Calculated properties

first intermediate in the aqueous cleavage of the Ti-N bond of TiF3-NH2 (a cluster model of the oxidised surface of a nitride of Ti) by H2O2 (keeping its O-O bond), 3 further explicit waters, etchant at 1 mol/L, a path on which the metal first binds the new group; at this point: with the bond whole and a new group other than water on the metal by ωB97M-V/SMD//B3LYP-D4 → Wiberg bond index of the Ti–N bond to the leaving group 0.35, IAO partial charge of the central Ti 1.57 e, IAO charge on the leaving N -0.79 e
β-Si₃N₄, strontium incorporated on the silicon sublattice (Sr_Si), charge state -2, off-site Sr (interstitial–vacancy-like), free-carrier scattering neglected, directionally averaged by PBEsol (partly with r²SCAN force constants) + T-matrix and Boltzmann transport (remark: the same calculation in r2SCAN missed its lab check on dopants that give free carriers; the defect's scattering is probably a little low; this method makes the pure crystal's conductivity far too high) → lattice thermal conductivity at 300 K for a defect concentration of 1 × 10¹⁷ cm⁻³ 162 W/(m·K), lattice thermal conductivity (LTC) with 1 × 10^18 defects/cm^3 at T = 300 K 155 W/(m·K), κ_lat(300 K) at a defect concentration of 1×10¹⁹ cm⁻³ 121 W/(m·K), lattice heat conductivity for 1 × 10²⁰ defects per cubic centimetre at 300 K 52.7 W/(m·K)
solid Re(C9H18N)O3 (C9H18N has SMILES CC1(C)CCCC(C)(C)[N-]1), molecular crystal, orthorhombic, sp. gr. Pnma, 4 f.u. per unit cell by rev-vdW-DF2 (remark: this method missed its lab check on differences between like compounds; this functional's sublimation energies depend on the pseudopotentials) → static sublimation energy without vibrational contributions 108.9 kJ/mol, solid-to-gas enthalpy change at 298 K 104.4 kJ/mol, static sublimation energy without molecular relaxation 111.9 kJ/mol, intramolecular energy change on going from the crystal conformation to the relaxed gas-phase conformation -3.1 kJ/mol
monoclinic HfO₂ (P2₁/c, monoclinic), lanthanum–fluorine defect pair (La_Hf–F_O), charge -1, spin 1/2, on the O site with 3 Hf at a mean 2.08 Å, about C1 symmetry, nucleus: Hf with 7 O at 2.05 to 2.23 Å, 3.36 Å from the atom with the most spin by DD-PBE0 on HSE06 geometries (remark: this charge is never the stable one) → N↑ − N↓ in the atom's Voronoi cell 0.030 electrons
F-43m InSb containing 2.3×10²⁰ cm⁻³ of Si_Sb defects (1.56% of Sb sites), periodic dopant array, charge state q = 0, cell fixed to the undoped r2SCAN+rVV10 lattice, no SOC by TASK on r²SCAN geometries (remark: not checked against measurements) → free-hole-to-acceptor ratio p/N_A 1
bare GaAs(110), surface As atom (bonded to 3 Ga, and to Ti of the adsorbate; 0.4 Å below the adsorbate-free surface's top heavy atom) beside intact adsorbed TiCl4, coverage 0.74 per nm² by r²SCAN ΔSCF on r²SCAN+rVV10 geometries (remark: its lab check passed, but had no case like this) → binding energy offset of the arsenic 3d5/2 photoemission peak from the substrate's own peak 0.15 eV, As 3d5/2 initial-state shift vs. the substrate line 0.02 eV, ΔBE_final(As 3d5/2) vs. substrate peak 0.13 eV
surface-hydroxylated m-ZrO₂(1̄11) (4.5 OH_br/nm²), surface O atom (bonded to 2 Zr, and to C of the adsorbate; 0.6 Å below the adsorbate-free surface's top heavy atom) beside intact adsorbed CF3COOH, areal coverage of 0.75 per square nanometer by PBEsol ΔSCF on r²SCAN+rVV10 geometries (remark: its lab check passed, but had no case like this; at best metastable, as a reacted form is lower; a bond of the surface opens) → E_B(O 1s) (adsorbate-free surface E_vac = 0, calibrated to one experimental line) 536.48 eV, binding energy offset of the oxygen 1s photoemission peak from the substrate's own peak 1.65 eV
ordered Mg₀.₇₅Cd₀.₂₅Te (P4̄3m, cubic), lithium incorporated on the magnesium sublattice (Li_Mg), ordered alloy, chemical potentials referenced to the elemental phases by rev-vdW-DF2 with HSE06 band edges (remark: not checked against measurements) → formation energy (E_F = E_g/2) 0.41 eV, q minimizing the formation energy E_f(q) at E_F = E_g/2 above the VBM -1 e